the reaction HI* → H* + I* on Rh(111) precovered with 9.9 CO per nm², 1.01 nm² cell / harmonic transition-state theory on r2SCAN+rVV10//rev-vdW-DF2 (remark: the same calculation in rev-vdW-DF2 missed its lab check on clean surfaces' barriers; any barrier to entering the layer is left out; the slab's lower magnetic state isn't used) / log10 of the reactive sticking coefficient at 300 °C, neglecting site blocking by the layer -1.0
reaction Ir(EtCp)(CO)2* → Ir(CO)2* + (EtCp)* on Ir(111) precovered with 5.6 CO per nm², 1.61 nm² of surface per periodic cell / harmonic transition-state theory on rev-vdW-DF2 (remark: this method missed its lab check on clean surfaces' barriers; any barrier to entering the layer is left out; may be too fast, as any rise to the separated fragments isn't counted) / log10 of the reactive sticking coefficient at 300 °C, neglecting site blocking by the layer 0.0
the reaction CH3CH2I* → C2H5* + I* on Ru(0001) precovered with 1.3 PhEt per nm², 1.59 nm² cell, PhEt: ethylbenzene / harmonic transition-state theory on RPBE//rev-vdW-DF2 (remark: any barrier to entering the layer is left out) / log10 of the reactive sticking coefficient at 300 °C, neglecting site blocking by the layer -5.9
loss of one F atom from adsorbed MoF5 to the Mo(110) surface, leaving MoF4* and F*, at a fluorine precoverage of 10.7 atoms per nm², 1.12 nm² of surface per periodic cell / harmonic transition-state theory on rev-vdW-DF2 (remark: this method missed its lab check on clean surfaces' barriers; the layer has a lower arrangement that the search missed; the layer rearranges into a higher form than its reference, and a lower one may exist; may be too fast, as any rise to the separated fragments isn't counted) / log10 of the reactive sticking coefficient at 300 °C, neglecting site blocking by the layer 0.0
reaction Pt(CH3)3(Cp)* → Pt(CH3)3* + (Cp)* on Si-terminated PtSi(011) (axes b < a < c) precovered with 3.8 N(CH3)2 per nm², 1.58 nm² of surface per periodic cell / harmonic transition-state theory on RPBE//rev-vdW-DF2 (remark: DFT didn't follow the whole path; may be too fast, as any rise to the separated fragments isn't counted) / log10 of the reactive sticking coefficient at 300 °C, neglecting site blocking by the layer -30.1
reaction Ni(CO)4* → Ni(CO)3* + CO* on Ni-terminated δ-Ni2Si(100) (axes b < a < c) precovered with 4.8 I per nm², 1.05 nm² of surface per periodic cell / harmonic transition-state theory on optB88-vdW//rev-vdW-DF2 (remark: the same calculation in rev-vdW-DF2 missed its lab check on clean surfaces' barriers; the saddle has no imaginary mode on a rigid slab; the layer rearranges into a higher form than its reference, and a lower one may exist; may be too fast, as any rise to the separated fragments isn't counted) / log10 of the reactive sticking coefficient at 300 °C, neglecting site blocking by the layer 0.0
reaction Ti(N(CH3)2)3(Cp)* → Ti(N(CH3)2)2(Cp)* + N(CH3)2* on Si-terminated C54-TiSi2(111) precovered with 13.2 H per nm², 1.82 nm² of surface per periodic cell / harmonic transition-state theory on r2SCAN+rVV10//rev-vdW-DF2 (remark: the same calculation in rev-vdW-DF2 missed its lab check on clean surfaces' barriers; the surface itself rearranges; counts from the reactant's rearranged layer; the top may be too high, as its layer is in a higher form than the reactant's; the search may have missed a lower arrangement of the layer; may include a further rebuilding of the surface; may be too fast, as any rise to the separated fragments isn't counted) / log10 of the reactive sticking coefficient at 300 °C, neglecting site blocking by the layer -9.2
surface reaction SiH3N(CH3)2(ads) → SiH2N(CH3)2(ads) + H(ads) on Ni/Si-terminated NiSi(111) initially covered with N(CH3)2 at 3.5 per nm², 1.16 nm² of surface per periodic cell / harmonic transition-state theory on r2SCAN+rVV10//rev-vdW-DF2 (remark: the same calculation in rev-vdW-DF2 missed its lab check on clean surfaces' barriers; the barrier may be far too high, as the path may not begin at the reactant's lowest pose; getting through the layer probably has a higher barrier; may be too fast, as any rise to the separated fragments isn't counted) / log10 of the reactive sticking coefficient at 300 °C, neglecting site blocking by the layer -4.1